formula	symmetry	case	measured	method	remark	surface energy per unit area [J m-2]
(10-11)-oriented trigonal Te surface	-	5.3 Å thick film	-	PBEsol	-	0.37
(001)-oriented alpha-cristobalite SiO2 surface	-	5.1 Å thick film	SiO2 (amorphous): mean surface energy 0.26 J/m² (296 K, total surface energy, anhydrous, heat of solution)	PBE	doubtful: it includes the strain energy of another functional's geometry	2.01
(010)-oriented β-NaFeO2-type MgSiN2 surface	-	9.7 Å thick film	-	PET-MAD-S 1.6+D3(BJ) (machine-learned potential)	-	2.38
Co4Pd3 intermetallic	C2/m	(100) face, 5.2 Å thick film	-	PET-OMat-S (machine-learned potential)	-	1.89